Computed values

With r2SCAN+rVV10, we obtain for NaAl3P2Se2 (space group P-4m2) a net spin moment of 0.0 μB/atom.
With DFT-r2SCAN, we obtain for LaCuSbF (space group P4/nmm) a net spin moment of 0.0 μB/atom.
With r2SCAN+rVV10, we obtain for In4SbAs3 (space group Pmn21) a net spin moment of 0.0 μB/atom.
With DFT-r2SCAN, we obtain for YCo4P3 (space group P4/mmm) (remark: the magnetic order is undecided) a net spin moment of 0.0 μB/atom.
With r2SCAN+U, we obtain for MnAlF5 (space group Cmcm) a net spin moment of 0.0 μB/atom.
With DFT-PBE, we obtain for PtZn (space group Pm-3m) a net spin moment of 0.0 μB/atom.
With DFT-r2SCAN, we obtain for PdPb7Bi2 (space group I4/m) a net spin moment of 0.0 μB/atom.
With r2SCAN+D4, we obtain for P5N5Cl10 (space group P1) a net spin moment of 0.0 μB/atom.
Calculations on Tl2ZnS4 (space group Fd-3m) with HSE06+D3 yield a net spin moment of 0.0 μB/atom.
Calculations on Re3B (space group Cmcm) with DFT-r2SCAN yield a net spin moment of 0.0 μB/atom.
Calculations on Pa3Pt2Si4 (space group P-62m) with DFT-r2SCAN yield a net spin moment of 0.0 μB/atom.
Calculations on Co2Cr3O8 (space group R-3m) with DFT-r2SCAN yield a net spin moment of 0.0 μB/atom.
With DFT-PBE, we obtain for TlCdI3 (space group Pnma) a net spin moment of 0.0 μB/atom.
Calculations on RbRuBrF5 (space group P-1) with r2SCAN+rVV10 yield a net spin moment of 0.0 μB/atom.
With DFT-r2SCAN, we obtain for Mn2FeGe (space group P4/mmm) a net spin moment of 0.0 μB/atom.
Calculations on CdIn2Te2Se2 (space group C2) with DFT-r2SCAN yield a net spin moment of 0.0 μB/atom.
Calculations on NaV2Se4 (space group P2_1/m) with DFT-r2SCAN (remark: the magnetic order is undecided) yield a net spin moment of 0.4 μB/atom.
With PBE0, we obtain for Rb2HfF6 (space group I4/m) a net spin moment of 0.0 μB/atom.
With r2SCAN+U, we obtain for BeV2O4 (space group I41/a) a net spin moment of 0.0 μB/atom.
With r2SCAN+U, we obtain for Bi2FeAlO6 (space group R3) a net spin moment of 0.0 μB/atom.
Calculations on ScTiW2B6 (space group I4_1md) with DFT-r2SCAN yield a net spin moment of 0.0 μB/atom.
With DFT-PBE, we obtain for Gd2ScCu (space group I4/mmm) a net spin moment of 0.0 μB/atom.
With DFT-r2SCAN, we obtain for MnCoPdAl (space group F-43m) a net spin moment of 1.3 μB/atom.
Calculations on PaCo2Ge2 (space group I4/mmm) with DFT-r2SCAN yield a net spin moment of 0.2 μB/atom.